DFT-LDA run on Ti₃CN₂ [Cmcm, no. 63], (001) surface, film thickness 8.5 Å finished: work function = 3.61 eV
LDA+SOC run on UPS [P4/nmm, no. 129], (100) surface, film thickness 11.1 Å (remark: doubtful) finished: work function = 4.01 eV
r2SCAN+SOC run on Al₂Pt₅Y [I4/mmm, no. 139], (100) surface, film thickness 6.1 Å finished: work function = 4.41 eV
HSE06 hybrid DFT run on Ti3Mo2Zn [P4/mmm], (101) surface, 12.0 Å film finished: work function = 3.34 eV
DFT (PBEsol) run on BiSc₅Te₄ [Immm, no. 71], (010) surface, film thickness 11.7 Å finished: work function = 3.66 eV
r2SCAN+D3(BJ) run on Ga₂S₂Te [R3̄m, no. 166], 2D sheet, 1 layer thick finished: work function = 5.41 eV
DFT (PBEsol) run on orthogersdorffite (NiAsS), (010) surface, film thickness 5.6 Å finished: work function = 4.81 eV
r2SCAN meta-GGA run on AlAg₂ [C2/m, no. 12], (100) surface, film thickness 4.9 Å finished: work function = 4.38 eV